First-principles data

We ran DFT-PBEsol on Fe1 La3 Sb1 (space group P4mm) and found that its formation energy is -0.5 eV/atom.

We ran r²SCAN+SOC on N2 S2 Sr5 (space group C2/m) and found that its formation energy is -1.4 eV/atom.

When Mg4Pd2GaAl (space group P-6m2) is calculated with DFT-r2SCAN, the formation energy is -0.5 eV/atom.

When Ga3 N1 P1 Sb1 (space group Cm) is calculated with mBEEF (remark: doubtful: it includes the strain energy of another functional's geometry), the formation energy is -0.1 eV/atom.

We ran rVV10 on Ga1 In2 Se3 (space group C2/m) and found that its formation energy is -0.5 eV/atom.

When Br2 Li2 O1 Rb2 (space group I4/mmm) is calculated with BLYP+D3, the formation energy is -1.9 eV/atom.

We ran DFT-HSE06 on Ag1 Ta3 (space group Pm-3n) and found that its formation energy is 0.3 eV/atom.

We ran PET-OMAD-S (machine-learned potential) on Hf3TiRh4As4 (space group P-43m) and found that its formation energy is -0.9 eV/atom.

We ran DFT-PBEsol on Br1 F1 Rb1 (space group I4/mmm) and found that its formation energy is -1.9 eV/atom.

When Cd2Al2SiGeN6 (space group P1) is calculated with WC (remark: doubtful: it includes the strain energy of another functional's geometry), the formation energy is -0.7 eV/atom.

When SrAu2Zn (space group R-3m) is calculated with optPBE-vdW, the formation energy is -0.6 eV/atom.

When As1 Ga1 In3 N1 P2 (space group Pm) is calculated with optB88-vdW (remark: doubtful: it includes the strain energy of another functional's geometry), the formation energy is -0.1 eV/atom.

When NbRuGe (space group P-6m2) is calculated with rev-vdW-DF2, the formation energy is -0.3 eV/atom.

When Sc1 Se2 Zn1 (space group R-3m) is calculated with SCAN, the formation energy is -1.1 eV/atom.

We ran rMS-RPBEl on TaCo3 (space group Pmmn) (remark: doubtful: it includes the strain energy of another functional's geometry) and found that its formation energy is -0.2 eV/atom.

When Mg2ScAl3O8 (space group Cm) is calculated with DFT-r2SCAN, the formation energy is -3.2 eV/atom.

We ran DFT (LDA) on VPt (space group P4/mmm) and found that its formation energy is -0.6 eV/atom.

When LaCo2GeP (space group I4mm) is calculated with BLYP (remark: doubtful: it includes the strain energy of another functional's geometry), the formation energy is -0.6 eV/atom.

We ran DFT-r2SCAN on F6 Se1 Sr1 (space group C2/m) and found that its formation energy is -2.6 eV/atom.

We ran DFT-HSE06 on Ag2 Ga1 Zr1 (space group I4/mmm) (remark: doubtful: it includes the strain energy of another functional's geometry) and found that its formation energy is -0.1 eV/atom.

We ran DFT-PBEsol on Cl4 Hg1 Pb2 (space group C2/m) and found that its formation energy is -0.9 eV/atom.

When Hf2 S2 Se4 Sn1 (space group P3m1) is calculated with optB88-vdW, the formation energy is -1.2 eV/atom.

We ran DFT-r2SCAN on Ba2 H6 Os1 (space group Fm-3m) and found that its formation energy is -0.7 eV/atom.

We ran MACE-MPA-0 (machine-learned potential) on In4AlGaAs4Sb2 (space group P1) and found that its formation energy is -0.2 eV/atom.